{"formula": "Nb₅Si₃N(101̄2) surface", "sg": "P6₃/mcm, hexagonal", "xc": "r²SCAN", "surface energy [J/m²]": 2.3}
{"formula": "Y₂Al₃Si(110) surface", "sg": "Pmm2, orthorhombic", "xc": "r²SCAN", "surface energy [J/m²]": 1.2}
{"formula": "NbW₂MoB₄(211) surface", "sg": "Amm2, orthorhombic", "xc": "r²SCAN", "surface energy [J/m²]": 2.7}
{"formula": "Mg₄ZrN₄(111) surface", "sg": "P1̄, triclinic", "xc": "r²SCAN", "surface energy [J/m²]": 1.4}
{"formula": "NaScTiO4", "sg": "Pmc21", "case": "(001) surface", "xc": "r²SCAN", "surface energy [J/m²]": 1.1}
{"formula": "Na₇Sr₈Mn₈PdH₄₈(100) surface", "sg": "P1, triclinic", "xc": "r²SCAN", "surface energy [J/m²]": 0.4}
{"formula": "CaBiO₃(001) surface", "sg": "P2₁/c, monoclinic", "xc": "r²SCAN+rVV10", "remark": "may be polar", "surface energy [J/m²]": 1.0}
{"formula": "LaIr₂Ge₂(100) surface", "sg": "P4/nmm, tetragonal", "xc": "r²SCAN+rVV10", "surface energy [J/m²]": 1.6}
{"formula": "half-Heusler MgCuSb", "sg": "F-43m", "case": "(210) surface", "xc": "r²SCAN+rVV10", "surface energy [J/m²]": 1.1}
{"formula": "Hf₃Zr₆O(332) surface", "sg": "Cmc2₁, orthorhombic", "xc": "r²SCAN", "surface energy [J/m²]": 2.0}
{"formula": "CsSrBr₃(001) surface", "sg": "Pnma, orthorhombic", "xc": "r²SCAN+rVV10", "surface energy [J/m²]": 0.3}
{"formula": "Sc₆ReSb₂(101̄0) surface", "sg": "P6̄2m, hexagonal", "xc": "r²SCAN+rVV10", "surface energy [J/m²]": 1.2}
{"formula": "Ca₅Au₂(111̄) surface", "sg": "C2/c, monoclinic", "xc": "r²SCAN", "surface energy [J/m²]": 0.6}
{"formula": "hexagonal GdInO₃(101̄0) surface", "xc": "r²SCAN", "surface energy [J/m²]": 1.2}
{"formula": "AcAu₄Zn₆(112̄1) surface", "sg": "P6̄m2, hexagonal", "xc": "r²SCAN", "surface energy [J/m²]": 1.0}
{"formula": "Magnéli phase V₄O₇(011) surface", "xc": "r²SCAN+U+rVV10", "surface energy [J/m²]": 1.3}
{"formula": "TiCo₂B₄(112) surface", "sg": "Immm, orthorhombic", "case": "spin polarisation off", "xc": "r²SCAN", "surface energy [J/m²]": 2.7}
{"formula": "Y₂Ni₉Ga(111) surface", "sg": "Cmmm, orthorhombic", "xc": "r²SCAN", "surface energy [J/m²]": 2.0}
{"formula": "NiAuIn2", "sg": "P-3m1", "case": "(10-10) surface, no spin", "xc": "r²SCAN", "surface energy [J/m²]": 0.8}
{"formula": "TaCu(103) surface", "sg": "P4/nmm, tetragonal", "xc": "r²SCAN+rVV10", "surface energy [J/m²]": 2.6}
{"formula": "Ru₄ZnP₂(301) surface", "sg": "Pnma, orthorhombic", "xc": "RPBE", "surface energy [J/m²]": 1.5}
{"formula": "BaAg₂SiS₄(100) surface", "sg": "I4̄2m, tetragonal", "xc": "r²SCAN", "surface energy [J/m²]": 0.4}
{"formula": "Ag2Al2Te3Se", "sg": "C2", "case": "(110) surface", "xc": "r²SCAN+rVV10", "surface energy [J/m²]": 0.5}
{"formula": "ordered Mg₀.₇₅Cd₀.₂₅Se(310) surface", "sg": "P4̄3m, cubic", "xc": "r²SCAN+rVV10", "remark": "perhaps lowered by a distortion", "surface energy [J/m²]": 0.8}
{"formula": "Cu₂ZnSiTe₂S₂(110) surface", "sg": "C2, monoclinic", "xc": "r²SCAN", "surface energy [J/m²]": 0.3}
{"formula": "Cu2HfSe3", "sg": "C2/m", "case": "(40-1) surface", "xc": "r²SCAN+rVV10", "surface energy [J/m²]": 0.5}
{"formula": "SbPO₂F₆(011̄) surface", "sg": "P1̄, triclinic", "xc": "r²SCAN+rVV10", "surface energy [J/m²]": 0.2}
{"formula": "CsTaN₂(112) surface", "sg": "I4̄2d, tetragonal", "xc": "r²SCAN+rVV10", "remark": "may be polar", "surface energy [J/m²]": 1.8}
{"formula": "Cu₂HfGa(202̄3) surface", "sg": "P6₃/mmc, hexagonal", "xc": "r²SCAN", "remark": "perhaps lowered by a distortion", "surface energy [J/m²]": 2.0}
{"formula": "ZnGaPbBi₃(001) surface", "sg": "Imm2, orthorhombic", "xc": "r²SCAN+rVV10", "surface energy [J/m²]": 0.4}
{"formula": "BiAsSe₃(112̄0) surface", "sg": "R3m, rhombohedral", "xc": "r²SCAN+rVV10", "surface energy [J/m²]": 0.4}
{"formula": "Zr₁₀Ga₃Sb₃(101̄0) surface", "sg": "P6̄2m, hexagonal", "xc": "r²SCAN", "surface energy [J/m²]": 1.6}